Simulation summary

CH3CHCHCCH adsorbed on the Mo (321) facet by optB88-vdW//rev-vdW-DF2 (remark: the same calculation in rev-vdW-DF2 missed its lab check) => ΔE_ads (negative for stable adsorption) -4.34 eV, formation energy w.r.t. CH4(g) + H2(g) 2.90 eV
Mo(NtBu)2(NMe2)2 adsorbed on bare TiN(100), coverage 0.56 per nm², intact by r²SCAN+rVV10 (remark: this method missed its lab check) => binding energy to the surface (negative if bound) -4.38 eV
acetic acid adsorbed on α-cristobalite SiO2(101) with 4.9 F per nm², coverage 0.61 per nm², intact by ωB97M-V//r²SCAN+rVV10 (remark: not checked against measurements) => binding energy to the surface (negative if bound) -0.55 eV
SiF4 adsorbed on the Ru (0001) facet by r²SCAN+rVV10//rev-vdW-DF2 (remark: the same calculation in rev-vdW-DF2 missed its lab check) => ΔE_ads (negative for stable adsorption) -0.33 eV, ΔE_form with HF, SiH4 and H2 gases as the energy reference -5.87 eV
HCHO adsorbed on H-terminated Si(100)-(2×1) with one H per dimer atom, coverage 0.85 per nm², intact by r²SCAN+rVV10 (remark: not checked against measurements; at best metastable, as a reacted form is lower in r2SCAN+rVV10) => binding energy to the surface (negative if bound) -0.25 eV
SiH2(NEt2)2 adsorbed on amorphous Al2O3 with 7.2 OH per nm², coverage 0.45 per nm², intact by RPBE-D3//r²SCAN+rVV10 (remark: not checked against measurements; one small patch, and a learned potential made the glass; the surface is metastable, as it has a lower form) => binding energy to the surface (negative if bound) -1.29 eV
EtNH2 adsorbed on bare Ge(100), with buckled dimers (p(2×2)), coverage 0.78 per nm², intact by ωB97M-V//r²SCAN+rVV10 (remark: the same calculation in r2SCAN+rVV10 missed its lab check) => binding energy to the surface (negative if bound) -1.66 eV
adsorbed Cl atom on the bare (110) surface of RuAl, coverage 1.00 per nm² by RPBE (remark: the same calculation in r2SCAN+rVV10 missed its lab check) => binding energy to the surface (negative if bound) -3.17 eV, ΔE_ads relative to ½ Cl2(g) -1.87 eV
(2,4-dimethylpentadienyl)(ethylcyclopentadienyl)ruthenium adsorbed on Si0.5Ge0.5(100)-(2×1), with one H on each dimer atom, coverage 0.82 per nm², intact by HSE06-D3//r²SCAN+rVV10 (remark: not checked against measurements; one random arrangement of the alloy) => binding energy to the surface (negative if bound) -0.76 eV
hydroxylated monoclinic HfO2(-111) with 2.3 terminal OH, 2.3 bridging OH and 2.3 H2O per nm², with ClF3 adsorbed, coverage 0.76 per nm², intact by ωB97M-V//r²SCAN+rVV10 (remark: not checked against measurements; partly dissociated, with a bond stretched by over 18%) => binding energy to the surface (negative if bound) -1.52 eV
adsorbed C2H6 on the distorted bare c-TaN(100) surface, coverage 0.65 per nm², intact by rev-vdW-DF2 (remark: the same calculation in r2SCAN+rVV10 missed its lab check; the thin slab distorts; the surface is metastable, as it has a lower form) => binding energy to the surface (negative if bound) -0.25 eV
iPr-dad adsorbed on Ni(111), iPr-dad: 1,4-diisopropyl-1,4-diazabutadiene by RPBE//rev-vdW-DF2 (remark: the same calculation in rev-vdW-DF2 missed its lab check) => ΔE_ads (negative for stable adsorption) -0.09 eV, ΔE_form with CH4, NH3 and H2 gases as the energy reference 9.51 eV